Calculated properties

[r2SCAN meta-GGA] tetragonal GaCd2NaS4 (I-42m, tetragonal): energy of formation = -0.98 eV per atom